Compound  Space group  Method  Shear modulus [GPa]  Young's modulus [GPa]
Nb5MoGa2  P-4m2  r2SCAN meta-GGA  52  141